Computed values

one Mn adatom on strained Mo(110) (εxx = εyy = +1.5%); r²SCAN+rVV10; shortest distance to an Mo atom at the transition state of the lowest-barrier hop: 2.58 Å; transition-state height above the clean surface's topmost atom, for the lowest-barrier hop: 2.11 Å; atoms-in-molecules (AIM) charge at the saddle point of the minimum-barrier hop: 0.25 e; size of the adatom's Hirshfeld spin moment at the activated state of the easiest hop: 4.45 μB